Computed values

crystal & space group & system & functional & remark & result \\
\hline
dimer-reconstructed Si(100)-(2×1) surface with each dimer atom capped by one H & - & etch step (*Si)2(*SiH)SiF + HF(g) + H2O(g) → (*Si)(*SiH)SiF2 + *SiH + H2O(g) (HF breaking the Si-Si back bond, with H2O as the proton's relay), 1.18 nm² surface cell & r2SCAN+rVV10 & the saddle covers only a later part of the step & Si-F distance at the transition state (a bond that the reaction forms) 1.66 Å; O-H distance at the transition state (a bond that the reaction forms) 0.99 Å; Si-H distance at the transition state (a bond that the reaction forms) 1.99 Å; F-H distance at the transition state (a bond that the reaction breaks) 1.60 Å; O-H distance at the transition state (a bond that the reaction breaks) 1.09 Å; Si-Si distance at the transition state (a bond that the reaction breaks) 3.04 Å \\
aqueous half-reaction [MoOF(OH)3]⁻ + H2O + e⁻ ⇌ [MoF(OH)5]²⁻ & - & - & PBE0-D3(BJ)/SMD//B3LYP-D4 with 12 explicit outer waters & the method's mean absolute error on like measurements is 0.19 V & standard reduction potential vs SHE -0.85 V \\
gallium arsenide & F-43m & copper on the gallium sublattice at the As-core 30° Shockley partial dislocation, Burgers vector 1/6⟨112⟩, line along ⟨110⟩, glide plane (111), core structure: glide set, with its core atoms paired along the line, one defect per 16.0 Å of line & DFT (r2SCAN) & this method missed its lab check in Si & binding energy to the dislocation (positive if they attract, charge 0) 0.84 eV \\
F on O's site in amorphous InGaZnO4 & - & at an O site originally bonded to Ga at 1.90 Å, Zn at 2.13 Å, In at 2.18 Å, In at 2.25 Å & DD-PBE0 & a learned potential made the glass; not checked against measurements; one site in one model & reaction energy of filling the O vacancy (negative if favourable) (from ½F2, charge 0 when empty and +1 when filled, Fermi level at the conduction band minimum) -4.15 eV; reaction energy of filling the O vacancy (negative if favourable) (from ½F2, charge +2 when empty and +1 when filled, Fermi level at the conduction band minimum) -5.03 eV \\
gas-phase reaction BMe(NH2)2 → BMe(NH2) + NH2 & - & - & a collision-limit estimate on PBE0-D3(BJ) & not checked against measurements & log10 of an upper bound on the high-pressure rate constant in s⁻¹ (200 °C) -38.3; log10 of an upper bound on the high-pressure rate constant in s⁻¹ (300 °C) -28.3; log10 of an upper bound on the high-pressure rate constant in s⁻¹ (400 °C) -21.3 \\
antipolar orthorhombic (Pbca) ZrO2 with La on 6.25% of the cation sites and compensating vacancies on 1.56% of the O sites, with the dopants filling adjacent cation planes in turn, normal to the polar phase's b axis & - & relaxed lattice, Zr$_{30}$La$_2$O$_{63}$ simulation cell & DFT (PBEsol) & not checked against measurements & shortest edge of the pseudocubic cell 5.053 Å; middle edge of the pseudocubic cell 5.113 Å; longest edge of the pseudocubic cell 5.273 Å \\
Sb in place of one Ta atom 4.0 Å below the Al-terminated Al3Ta(110) surface & - & Sb relaxes off the site & rev-vdW-DF2 & - & height of Sb above the clean surface's top atoms -2.95 Å; displacement of Sb from the lattice site 1.02 Å; distance from Sb to the nearest Al 2.76 Å; distance from Sb to the nearest Ta 3.13 Å; Bader charge of Sb -1.25 e; largest displacement of a host atom 0.90 Å \\
the reaction BBB* → B2* + B* on Si-terminated C54-TiSi2(111) & - & - & harmonic transition-state theory on rev-vdW-DF2 & this method missed its lab check on barriers; the surface itself rearranges; only an estimate, as no saddle converged & log10 of the forward rate constant in s⁻¹ (200 °C) 6.1; log10 of the forward rate constant in s⁻¹ (300 °C) 7.3; log10 of the forward rate constant in s⁻¹ (400 °C) 8.2; log10 of the backward rate constant in s⁻¹ (300 °C, per site at unit coverages) 5.6 \\
clean (0001) facet of Ru & - & reaction CH3S* → CH3* + S* at a full inhibitor layer of methanethiol (bound by MeSH → CH3S* + ½ H2; 6.3 per nm²), 1.57 nm² supercell & rev-vdW-DF2//r2SCAN+rVV10 & r2SCAN+rVV10 missed its lab check on layers' densities and losses & activation barrier 0.61 eV \\
O⁻ + Pt channel in DEA to gaseous PtO & - & - & ωB97M-V//ωB97X-D3(BJ) & not checked against measurements; unsure, as CCSD(T) disagrees; includes a large, rough spin-orbit shift; a ground state's spin is unsure & thermochemical threshold energy at 0 K 2.20 eV \\
In-O bond breaking by HCl(aq) in In$_2$O$_3$ modeled as an InF$_2$(H$_2$O)-OIn(OH)$_2$(H$_2$O) cluster & - & extra explicit H2O: 3, etchant: 1 mol/L, preassociated, pathway: metal binds incoming ligand first & PBE0-D3(BJ)/SMD//B3LYP-D4 & this method missed its lab check; the metal has fewer neighbors than in many solids, so may react far more easily than its film; the metal may hold too few waters; ωB97M-V's barriers on metals are below measured ones; forms with a further bridge, which can be much lower, were left out & Gibbs energy barrier at 25 °C (largest rise from the reactants or any minimum reached first) 43.2 kJ/mol; log10 of the Eyring rate per bond in s⁻¹ (25 °C, 1 mol/L of preassociated etchant) 5.2 \\
F⁻-induced Ge–Si bond scission in the SiGe model cluster GeH(SiH$_3$)$_2$-SiH$_3$ in water & - & direct mechanism with no adduct intermediate, 3 additional explicit waters, etchant concentration 1 mol/L & ωB97M-V/SMD//B3LYP-D4 & this method missed its lab check & Gibbs energy of the reactant complex relative to the separated reactants (25 °C) 35.4 kJ/mol; Gibbs energy of the first transition state relative to the separated reactants (Ge-F forms, Ge-O forms and Ge-Si breaks, 25 °C) 173.3 kJ/mol; Gibbs energy of the intermediate relative to the separated reactants (with the bond broken and a new group on the center, 25 °C) 168.7 kJ/mol; Gibbs energy of the second transition state relative to the separated reactants (H transfer, 25 °C) 173.5 kJ/mol; Gibbs energy of the product complex relative to the separated reactants (25 °C) 57.9 kJ/mol \\
amorphous InGaZnO_x (In/Ga/Zn molar ratio 2/1/1) & - & O atom (bonded to 2 In and 1 Ga; 2.63 Å from the defect) at an O vacancy holding one H (charge +1; as H on metal; the missing O was bonded to 3 In and 1 Zn; nearest metals In at 1.9 Å, In at 2.2 Å, In at 2.3 Å, Ga at 3.5 Å and Zn at 3.5 Å) & DFT (r2SCAN) & not checked against measurements; a learned potential made the glass; includes a lasting rearrangement of the glass; without the cell's charged background, about 0.2 eV higher per unit of positive charge; with the core hole its sign may differ & initial-state O 1s binding-energy shift (relative to its element's mean in the defect-free film) -0.19 eV; initial-state O 1s binding-energy shift (relative to the same atom without the defect) -0.01 eV \\
isolated F⁰–Os⁰ atom pair & - & lowest-energy electronic solution found & scalar-relativistic r2SCAN & - & highest occupied orbital energy (0.5 Å apart) -4.90 eV; highest occupied orbital energy (0.6 Å apart) -4.37 eV; highest occupied orbital energy (0.7 Å apart) -3.88 eV; highest occupied orbital energy (0.8 Å apart) -3.45 eV; highest occupied orbital energy (0.9 Å apart) -3.16 eV; highest occupied orbital energy (1 Å apart) -3.01 eV \\
O-terminated TiN(111) (1 ML of O on the sites of the next N layer, with H on one third of the O atoms) & - & Cl atom (bonded to Al; accepting an H bond from O) of intact adsorbed AlMe2Cl, adsorbate coverage of 1.08 per nm² & r2SCAN ΔSCF on r2SCAN+rVV10 geometries & its lab check passed, but had no case like this; an idealized termination; the hole is probably overscreened in this small cell & core-level Cl 2p3/2 binding energy (from the Fermi level, calibrated to one measured line) 199.11 eV \\
alpha-quartz SiO2 & P3221 & C on O's site next to Hf on Si's site, charge +1, C1 symmetry & HSE06 at r2SCAN's lattice & - & bond length C-O (at the defect) 1.355 Å \\
CuAl2 & I4/mcm & free-standing 0.43 nm diameter [100] nanowire, 6 atoms per repeat, as Al4Cu2, 300 K, current along the wire & PBEsol on rescaled r2SCAN geometries & not checked against measurements; partly reconstructed from the ideal cut & ballistic conductance 2.04 G₀; ballistic conductance per cross-sectional area 1.10 ×10¹⁵ S/m²; ratio to the bulk's ballistic conductance per area 1.15; ratio to the bulk's conductivity (at the same constant relaxation time) 0.931 \\
AlAs & F-43m & slip by 1/2[1-10] on (111), in the shuffle set, with 10×10²⁰ free electrons per cm³ & PBEsol on r2SCAN geometries & not checked against measurements & unstable stacking fault energy (relaxed only along the normal) 875 mJ/m² \\
slab model of the monoclinic HfO$_2$ (111) surface (P21/c, free-standing, 5 cation layers) & - & 1 HF adsorbed on each surface per 49 Å² cell & one-shot HSE06 on r2SCAN+rVV10 orbitals and geometries & this method missed its lab check; sensitive to the arrangement of H; the k-mesh can miss a band edge & ionisation energy (from the bulk band edge, mean of both faces) 8.47 eV \\
uncovered (100) face of nickel & - & surface Ni atom (bonded to 8 Ni; level with the surface's top heavy atom; one of 16 alike) & PBEsol ΔSCF on r2SCAN+rVV10 geometries & its calibration, in a metal, may not carry over; about the mean of a spin-split line & core-level Ni 2p3/2 binding energy (from the Fermi level, calibrated to one measured line) 851.53 eV \\
hydroxylated m-ZrO$_2$(-111) slab with 4.5 bridge-bonded OH per nm² of surface & - & surface Zr atom (bonded to 6 O, and to S of the adsorbate; 1.2 Å below the adsorbate-free surface's top heavy atom) beside reacted MeSH (split into CH3S (on Zr) and H (on O)), adsorbate coverage of 0.75 per nm² & r2SCAN ΔSCF on r2SCAN+rVV10 geometries & its lab check passed, but had no case like this; other products may be lower; less sure for a transition metal in a compound & core-level Zr 3d5/2 binding-energy shift (relative to the substrate's own line) -0.07 eV; initial-state part of the Zr 3d5/2 shift (relative to the substrate's own line) 0.01 eV; final-state (screening) part of the Zr 3d5/2 shift (relative to the substrate's own line) -0.08 eV \\
indium phosphide & F-43m & fully relaxed (111)[11-2] shear deformation & RPBE & not checked against measurements & engineering shear strain at the peak stress 38.5 % \\
Ga single atom on pristine 1T-phase HfSe$_2$ monolayer, free-standing & - & - & r2SCAN+rVV10 & this method missed its lab check; may not be converged & energy relative to the free atom (at the transition state for passing through) 1.39 eV; energy relative to bulk Ga (at the transition state for passing through) 4.42 eV \\
InF3(01-12) & - & reaction In(C2H5)* + F* + C2H6(g) → In(C2H5)2* + HF(g) at a top In atom (originally bonded to 6 F), 1.17 nm² cell & r2SCAN+rVV10 & not checked against measurements; a state may be metastable & reaction energy of the ligand's uptake 2.22 eV \\
initially bare Mo(110), after adsorbing 10.7 Cl per nm² & - & removal of one surface atom as MoCl5(g), 0.84 nm² cell & r2SCAN+rVV10 & not checked against measurements; an upper bound & removal energy (at the easiest site found, with any ligands taken from the surface) 7.59 eV \\
Al(C$_2$H$_5$)$_2$F* → Al(C$_2$H$_5$)$_2$* + F* on Al/Ir-terminated IrAl(110) & - & - & rev-vdW-DF2 & this method puts whole depositions too far uphill & reaction energy (each species adsorbed separately) 0.96 eV \\
hydroxylated (010) face of beta-Ga$_2$O$_3$, originally bearing 5.8 terminal and 5.8 bridging OH per square nanometer, of which 11.6 per square nanometer are replaced by bromine & - & reaction OH(surface) + HBr(g) → Br(surface) + H2O(g), 1.37 nm² surface cell & HSE06//r2SCAN+rVV10 & not checked against measurements; a rebuilt layer, which a real surface needn't reach & mean reaction energy (from zero up to this coverage) -0.09 eV; mean reaction energy (from 8.7 per nm² up to this coverage) 0.33 eV \\
first transition state (TS1) along the pathway by which HBr breaks the Ga–O bond of Ga(OH)$_2$(H$_2$O)-OGa(OH)$_2$(H$_2$O) (a cluster representing Ga$_2$O$_3$) in water & - & 3 further explicit waters, etchant at 1 mol/L, its parts already together, a path on which the metal first binds the new group; at this point: Ga-Br forms & ωB97M-V/SMD//B3LYP-D4 & - & Ga-O Wiberg bond order (bond to the leaving group) 0.47; intrinsic atomic orbital charge on the central Ga 1.31 e; intrinsic atomic orbital charge on the leaving O -0.82 e; Ga-Br Wiberg bond order (forming bond) 0.23 \\
unimolecular decomposition of SbH$_2$F(g) to SbHF(g) and H(g) & - & - & r2SCAN-D4//ωB97X-D3(BJ) & not checked against measurements & bond dissociation energy at 0 K 2.67 eV \\
gas-phase reaction Ru(MeCp)2 → Ru(MeCp) + MeCp & - & - & a collision-limit estimate on CCSD(T)//PBE0-D3(BJ) & not checked against measurements & log10 of an upper bound on the high-pressure rate constant in s⁻¹ (200 °C) -44.8; log10 of an upper bound on the high-pressure rate constant in s⁻¹ (300 °C) -33.2; log10 of an upper bound on the high-pressure rate constant in s⁻¹ (400 °C) -25.0 \\
Cu2O(100) with 5.6 bridging OH per nm² (a model of copper's native oxide) & - & bis(ethylcyclopentadienyl)ruthenium adsorbed on a full inhibitor layer of butylphosphonic acid (bound by BuPO3H2 + OH* → PC4H10O3* + H2O; 5.6 per nm²), less one molecule per cell,, 1.43 nm² cell & transition-state theory on optB88-vdW//r2SCAN+rVV10 & not checked against measurements; the reference layer relaxed to a lower form; with estimated vibrations & Arrhenius activation energy of molecular desorption (250 °C) 0.87 eV; log10 of the rate constant of molecular desorption in s⁻¹ (150 °C) 7.9; log10 of the rate constant of molecular desorption in s⁻¹ (250 °C) 9.9; log10 of the rate constant of molecular desorption in s⁻¹ (350 °C) 11.2 \\
anosovite-type tantalum(V) nitride & - & Ru$_\text{Ta}$ center, Wyckoff position 8f, coordinated by 6 N at 2.09 Å on average & r2SCAN with HSE06 band edges & a charge may not be stable; a further charge may be stable & lowest stable charge -3 e \\